With r2SCAN-D4//PBE0-D3(BJ), we obtain for the gas-phase reaction GaF2(OH) → GaF(OH) + F (remark: not checked against measurements) a bond dissociation enthalpy, ΔH_298 of 499.5 kJ mol⁻¹.

Calculations on the gas-phase reaction ZnH(tBu) → ZnH + tBu with r2SCAN-D4//PBE0-D3(BJ) (remark: the same calculation in ωB97M-V missed its lab check) yield a bond dissociation enthalpy, ΔH_298 of 221.9 kJ mol⁻¹.

With CCSD(T)//PBE0-D3(BJ), we obtain for the gas-phase reaction MgCpH → MgCp + H (remark: not checked against measurements) a bond dissociation enthalpy, ΔH_298 of 297.8 kJ mol⁻¹.

With CCSD(T)//PBE0-D3(BJ), we obtain for the gas-phase reaction Ru(dmbd)(CO)3 → Ru(dmbd)(CO)2 + CO (dmbd: 2,3-dimethylbutadiene) a bond dissociation enthalpy, ΔH_298 of 167.0 kJ mol⁻¹.

With ωB97M(2)//PBE0-D3(BJ), we obtain for the gas-phase reaction Fe(iPrCp)2 → Fe(iPrCp) + iPrCp (remark: not checked against measurements; far from the other functionals; a ground state's spin is unsure) a bond dissociation enthalpy, ΔH_298 of 629.9 kJ mol⁻¹.

With CCSD(T)//PBE0-D3(BJ), we obtain for the gas-phase reaction WCl3 → WCl2 + Cl (remark: a ground state's spin is unsure) a bond dissociation enthalpy, ΔH_298 of 420.5 kJ mol⁻¹.

With CCSD(T)//PBE0-D3(BJ), we obtain for the gas-phase reaction NbCl → Nb + Cl (remark: not checked against measurements; spin-orbit coupling is treated only roughly) a bond dissociation enthalpy, ΔH_298 of 431.7 kJ mol⁻¹.

With CCSD(T)//PBE0-D3(BJ), we obtain for the gas-phase reaction SbCl2(NEtMe) → SbCl2 + NEtMe (remark: not checked against measurements) a bond dissociation enthalpy, ΔH_298 of 240.5 kJ mol⁻¹.

Calculations on the gas-phase reaction NbCl5(SMe2) → NbCl5 + Me2S with CCSD(T)//PBE0-D3(BJ) (remark: not checked against measurements) yield a bond dissociation enthalpy, ΔH_298 of 86.4 kJ mol⁻¹.

Calculations on the gas-phase reaction TeEtCl → TeCl + Et with ωB97M(2)//PBE0-D3(BJ) (remark: spin-orbit coupling is treated only roughly) yield a bond dissociation enthalpy, ΔH_298 of 222.0 kJ mol⁻¹.

Calculations on the gas-phase reaction ReCp(CO)2(PF3) → ReCp(CO)2 + PF3 with r2SCAN-D4//PBE0-D3(BJ) (remark: not checked against measurements) yield a bond dissociation enthalpy, ΔH_298 of 290.2 kJ mol⁻¹.

With PBE0-D3(BJ), we obtain for the gas-phase reaction Ga(OAc)3 → Ga(OAc)2 + OAc (remark: not checked against measurements) a bond dissociation enthalpy, ΔH_298 of 424.1 kJ mol⁻¹ and a ΔrS(298 K, 1 bar) of 201 J/(mol K).

Calculations on the gas-phase reaction Pd(thd)2 → Pd(thd) + thd (thd: 2,2,6,6-tetramethyl-3,5-heptanedionato) with r2SCAN-D4//PBE0-D3(BJ) (remark: not checked against measurements) yield a bond dissociation enthalpy, ΔH_298 of 382.5 kJ mol⁻¹.

With ωB97M-V//PBE0-D3(BJ), we obtain for the gas-phase reaction AlI → Al + I (remark: not checked against measurements) a bond dissociation enthalpy, ΔH_298 of 355.4 kJ mol⁻¹, a G(products) − G(reactants) at 298 K and 1 bar of 326 kJ mol⁻¹, a G(products) − G(reactants) at 500 K and 1 bar of 306 kJ mol⁻¹ and a G(products) − G(reactants) at 700 K and 1 bar of 286 kJ mol⁻¹.

With ωB97M(2)//PBE0-D3(BJ), we obtain for the gas-phase reaction HfCl3(OMe) → HfCl3 + OMe (remark: not checked against measurements) a bond dissociation enthalpy, ΔH_298 of 515.4 kJ mol⁻¹.

Calculations on the gas-phase reaction La(SiH3)3 → La(SiH3)2 + SiH3 with CCSD(T)//PBE0-D3(BJ) (remark: not checked against measurements) yield a bond dissociation enthalpy, ΔH_298 of 225.8 kJ mol⁻¹.

With PBE0-D3(BJ), we obtain for the gas-phase reaction NbCl3 → NbCl2 + Cl (remark: not checked against measurements) a bond dissociation enthalpy, ΔH_298 of 418.0 kJ mol⁻¹ and a ΔrS(298 K, 1 bar) of 117 J/(mol K).

Calculations on the gas-phase reaction BCl2(iPr-amd) → BCl2 + iPr-amd (iPr-amd: N,N'-diisopropylacetamidinato) with PBE0-D3(BJ) (remark: not checked against measurements) yield a bond dissociation enthalpy, ΔH_298 of 515.7 kJ mol⁻¹ and a ΔrS(298 K, 1 bar) of 201 J/(mol K).

Calculations on the gas-phase reaction Rh(MeCp)(chd) → Rh(MeCp) + chd (chd: 1,3-cyclohexadiene) with CCSD(T)//PBE0-D3(BJ) (remark: not checked against measurements) yield a bond dissociation enthalpy, ΔH_298 of 363.9 kJ mol⁻¹.

With r2SCAN-D4//PBE0-D3(BJ), we obtain for the gas-phase reaction GeH2(py) → GeH2 + pyridine (py: pyridine) (remark: not checked against measurements) a bond dissociation enthalpy, ΔH_298 of 117.3 kJ mol⁻¹.

With PBE0-D3(BJ), we obtain for the gas-phase reaction Al(SH)3 → Al(SH)2 + SH (remark: not checked against measurements) a bond dissociation enthalpy, ΔH_298 of 376.3 kJ mol⁻¹ and a ΔrS(298 K, 1 bar) of 151 J/(mol K).

Calculations on the gas-phase reaction TiCl3(OPh) → TiCl3 + OPh with CCSD(T)//PBE0-D3(BJ) (remark: not checked against measurements) yield a bond dissociation enthalpy, ΔH_298 of 331.0 kJ mol⁻¹.

With ωB97M-V//PBE0-D3(BJ), we obtain for the gas-phase reaction YCl3(C2H4) → YCl3 + C2H4 (remark: not checked against measurements) a bond dissociation enthalpy, ΔH_298 of 76.3 kJ mol⁻¹, a G(products) − G(reactants) at 298 K and 1 bar of 40 kJ mol⁻¹, a G(products) − G(reactants) at 500 K and 1 bar of 13 kJ mol⁻¹ and a G(products) − G(reactants) at 700 K and 1 bar of -14 kJ mol⁻¹.

Calculations on the gas-phase reaction LaCp2(OSiMe3) → LaCp2 + OSiMe3 with r2SCAN-D4//PBE0-D3(BJ) (remark: not checked against measurements) yield a bond dissociation enthalpy, ΔH_298 of 518.2 kJ mol⁻¹.

Calculations on the gas-phase reaction SiF4(NH3) → SiF4 + NH3 with ωB97M-V//PBE0-D3(BJ) (remark: not checked against measurements) yield a bond dissociation enthalpy, ΔH_298 of 35.0 kJ mol⁻¹, a G(products) − G(reactants) at 298 K and 1 bar of -6 kJ mol⁻¹, a G(products) − G(reactants) at 500 K and 1 bar of -33 kJ mol⁻¹ and a G(products) − G(reactants) at 700 K and 1 bar of -60 kJ mol⁻¹.

Calculations on the gas-phase reaction Pt(thd)2 → Pt(thd) + thd (thd: 2,2,6,6-tetramethyl-3,5-heptanedionato) with ωB97M(2)//PBE0-D3(BJ) (remark: not checked against measurements) yield a bond dissociation enthalpy, ΔH_298 of 500.3 kJ mol⁻¹.

With r2SCAN-D4//PBE0-D3(BJ), we obtain for the gas-phase reaction GaF3(PH3) → GaF3 + PH3 (remark: this method missed its lab check) a bond dissociation enthalpy, ΔH_298 of 90.3 kJ mol⁻¹.

Calculations on the gas-phase reaction GaHCl2 → GaHCl + Cl with ωB97M-V//PBE0-D3(BJ) (remark: not checked against measurements) yield a bond dissociation enthalpy, ΔH_298 of 421.8 kJ mol⁻¹, a G(products) − G(reactants) at 298 K and 1 bar of 381 kJ mol⁻¹, a G(products) − G(reactants) at 500 K and 1 bar of 354 kJ mol⁻¹ and a G(products) − G(reactants) at 700 K and 1 bar of 326 kJ mol⁻¹.

Calculations on the gas-phase reaction AlMe2(OEt) → AlMe(OEt) + Me with ωB97M-V//PBE0-D3(BJ) (remark: not checked against measurements) yield a bond dissociation enthalpy, ΔH_298 of 356.2 kJ mol⁻¹, a G(products) − G(reactants) at 298 K and 1 bar of 311 kJ mol⁻¹, a G(products) − G(reactants) at 500 K and 1 bar of 280 kJ mol⁻¹ and a G(products) − G(reactants) at 700 K and 1 bar of 248 kJ mol⁻¹.

With ωB97M(2)//PBE0-D3(BJ), we obtain for the gas-phase reaction ZrBr2 → ZrBr + Br (remark: not checked against measurements; a ground state's spin is unsure; spin-orbit coupling is treated only roughly) a bond dissociation enthalpy, ΔH_298 of 463.6 kJ mol⁻¹.

Calculations on the gas-phase reaction Li(OtBu) → Li + OtBu with r2SCAN-D4//PBE0-D3(BJ) (remark: not checked against measurements) yield a bond dissociation enthalpy, ΔH_298 of 357.6 kJ mol⁻¹.

With ωB97M-V//PBE0-D3(BJ), we obtain for the gas-phase reaction FeCpI(CO)2 → FeI(CO)2 + Cp (remark: not checked against measurements; unsure, as CCSD(T) disagrees; a ground state's spin is unsure) a bond dissociation enthalpy, ΔH_298 of 278.9 kJ mol⁻¹, a G(products) − G(reactants) at 298 K and 1 bar of 207 kJ mol⁻¹, a G(products) − G(reactants) at 500 K and 1 bar of 159 kJ mol⁻¹ and a G(products) − G(reactants) at 700 K and 1 bar of 111 kJ mol⁻¹.